{"formula": "cesium strontium bromide (CsSrBr₃)", "sg": "Pnma, #62", "case": "biaxial ε∥ = +1%, (001) plane", "xc": "PBE", "remark": "doubtful", "orientationally averaged effective hole mass (harmonic average) [m_0]": 4.445}
{"formula": "Sn₂PtS₆", "sg": "P3̄m1, #164", "xc": "PBE+D3(BJ)", "orientationally averaged effective hole mass (harmonic average) [m_0]": 1.512}
{"formula": "yttrium orthoniobate (YNbO₄)", "sg": "P2₁, #4", "case": "[001] axis strained uniaxially by +2.25%", "xc": "PBEsol", "orientationally averaged effective hole mass (harmonic average) [m_0]": 1.844, "total energy per atom referenced to zero strain [meV/atom]": 3.205, "uniaxial normal stress (compression negative) [GPa]": 3.946}
{"formula": "NaCsSe", "sg": "P4/nmm", "xc": "PBEsol", "orientationally averaged effective hole mass (harmonic average) [m_0]": 1.373}
{"formula": "SrAl₂ZrO₆", "sg": "P4/mmm, #123", "xc": "SCAN", "orientationally averaged effective hole mass (harmonic average) [m_0]": 0.810}
{"formula": "MgZn₂Te₃", "sg": "P6₃mc, #186", "case": "fixed CdZn₂Te₃ cell", "xc": "PBEsol", "orientationally averaged effective hole mass (harmonic average) [m_0]": 0.258}
{"formula": "Ge₂Bi₂Te₅", "sg": "Cm, #8", "xc": "PBE", "remark": "doubtful: the gap is so narrow that the bands may be inverted", "orientationally averaged effective hole mass (harmonic average) [m_0]": 0.285}
{"formula": "HgZn₅S₆", "sg": "Pm, #6", "xc": "rSCAN", "orientationally averaged effective hole mass (harmonic average) [m_0]": 0.449}
{"formula": "Li₈ZrO₆", "sg": "R3̄, #148", "xc": "PBEsol", "orientationally averaged effective hole mass (harmonic average) [m_0]": 1.349}
{"formula": "KNbO₂S", "sg": "P4mm, #99", "xc": "PBEsol", "remark": "doubtful", "orientationally averaged effective hole mass (harmonic average) [m_0]": 1.336}
{"formula": "Pb2SbBr", "sg": "P3m1", "case": "+1.5% biaxial strain in the (0001) plane", "xc": "r2SCAN", "remark": "doubtful", "orientationally averaged effective hole mass (harmonic average) [m_0]": 0.908}
{"formula": "CaMgBiF", "sg": "P4/nmm", "xc": "r2SCAN", "orientationally averaged effective hole mass (harmonic average) [m_0]": 0.384}
{"formula": "PbMgSeTe", "sg": "R3m, #160", "xc": "r2SCAN", "orientationally averaged effective hole mass (harmonic average) [m_0]": 0.297}
{"formula": "potassium hexabromoselenate(IV) (K₂SeBr₆)", "sg": "Fm3̄m, #225", "xc": "GLLB-SC", "remark": "doubtful", "orientationally averaged effective hole mass (harmonic average) [m_0]": 1.878}
{"formula": "TaNb₂AsO₁₀", "sg": "Amm2, #38", "xc": "optB88-vdW", "orientationally averaged effective hole mass (harmonic average) [m_0]": 1.951}
{"formula": "In₃GaTe₄", "sg": "P3m1, #156", "xc": "revPBE+D3(BJ)", "remark": "doubtful: the gap is so narrow that the bands may be inverted", "orientationally averaged effective hole mass (harmonic average) [m_0]": 0.094}
{"formula": "cristobalite-like boron orthophosphate", "case": "[100] axis strained uniaxially by +1%", "xc": "r²SCAN+D4", "remark": "doubtful", "orientationally averaged effective hole mass (harmonic average) [m_0]": 3.638}
{"formula": "Ti₂N₂O", "sg": "Cmc2₁, #36", "xc": "PBE+rVV10L", "remark": "doubtful", "orientationally averaged effective hole mass (harmonic average) [m_0]": 1.847}
{"formula": "Zn₇S₆Se", "sg": "Imm2, #44", "case": "(001) in-plane biaxial strain of -1.5%, no out-of-plane cell relaxation", "xc": "mBJ", "remark": "doubtful: the differences between the cells may be largely numerical noise or rounding", "orientationally averaged effective hole mass (harmonic average) [m_0]": 0.595}
{"formula": "GeSiO2S2", "sg": "C2", "case": "+2.25% shear strain between [010] and [100]", "xc": "PBEsol", "remark": "doubtful", "orientationally averaged effective hole mass (harmonic average) [m_0]": 2.171}
{"formula": "Ga₄TeSe₂S", "sg": "R3m, #160", "xc": "r²SCAN+D4", "orientationally averaged effective hole mass (harmonic average) [m_0]": 0.311}
{"formula": "W₄SSe₇", "sg": "Pm, #6", "case": "+2.4% shear, axes [010] and [001]", "xc": "LDA", "orientationally averaged effective hole mass (harmonic average) [m_0]": 0.823}
{"formula": "KScSTe", "sg": "R3m", "xc": "PBE", "orientationally averaged effective hole mass (harmonic average) [m_0]": 0.344, "Hill-averaged shear modulus GH [GPa]": 24.37, "Young's modulus (Voigt–Reuss–Hill average) [GPa]": 60.41, "C11 [GPa]": 76.31, "C12 [GPa]": 21.74}
{"formula": "La₂ScAlO₆", "sg": "C2/m, #12", "case": "fixed La₂LuAlO₆ cell", "xc": "PBEsol", "orientationally averaged effective hole mass (harmonic average) [m_0]": 1.408}